AuMg₂BaSi (I4mm), (100) facet, 9.1 Å thick by PBEsol -> work function φ 3.27 eV
CaRbSb, (100) film, roughly 11 Å in thickness, outermost Ca sites occupied by Mg by r2SCAN -> calculated energy band gap 1.33 eV